Simulation summary

According to r2SCAN+rVV10, Zn2TeS [P3] has a density ρ of 5.07 g cm⁻³, an energy relative to competing phases of 55 meV/atom and a cohesive energy (E_coh) of 2.94 eV atom⁻¹.
At the r2SCAN+rVV10 level, Mn2GeSe5 [C2221] shows a maximum local moment m_max of 4.30 μB, a μ0M of 0.00 T and an energy of the lowest non-ferromagnetic order relative to the ferromagnetic state of -80 meV per magnetic atom.
According to r2SCAN+rVV10, nitronium nitrate (N2O5) [P63/mmc] has a magnetic moment of 0.00 μ_B/atom.
According to PET-MAD, harmonic, on a structure that the potential relaxed and DFT didn't, Ba2CuInS4 [P21/c] has a lowest zone-center optical phonon frequency (MLIP, imaginary shown as negative) of 29 cm^-1, a highest Γ-point phonon frequency without LO-TO splitting (machine-learning potential) of 348 cm^-1, a lowest phonon frequency at cell-doubling wavevectors from a machine-learning potential (negative if imaginary) of 21 cm^-1, a MLIP minimum phonon frequency ω_min (negative if imaginary, otherwise 0) of 0 cm^-1, a highest phonon wavenumber calculated with a machine-learning force field of 350 cm^-1 and a MLIP-predicted mean phonon wavenumber of 155 cm^-1.